First-principles data

Compound, Symmetry, System, Functional, Remark, Result
ZnP2O6 (zinc metaphosphate), "C2/c, #15", "(001) facet, 4.7 Å slab", RPBE, -, ionization potential 8.05 eV
CdCl2-type CoCl2, R-3m, "sheet, 4 layers", LDA (VWN), -, largest spin moment on one atom 2.468 μB
LaAc, P4/mmm, -, GGA-PBEsol, -, bulk modulus 27 GPa
In2MoO6(001) surface, "P42/mnm, #136", 14.4 Å slab, r²SCAN, -, ionization potential 4.89 eV
Bi3S5Sb3Se3Te, -, nanosheet, HSE, doubtful: it includes the strain energy of another functional's geometry, energy of mixing from BiSbSeTe2 and BiSbSeS2 as such sheets -3.038 meV/atom
BrGe2P, "Pmn21, #31", "nanosheet, 2-layer", r²SCAN, -, electron affinity 4.32 eV
HfS2Se2Sn, "P3m1, #156", -, GGA-PBE, -, computed widest gap near the Fermi level 0.714 eV; computed gap between filled and empty levels 0.714 eV
GeNiPtSi, "P21/m, #11", -, GGA-PBE, -, volume 14.6 Å³ per atom